* tetragonal In3NaSb2Te2 [P-4m2, tetragonal], lattice fixed to that of AgIn3Sb2Te2: GW (G0W0 from HSE06) computed bandgap energy 1.35 eV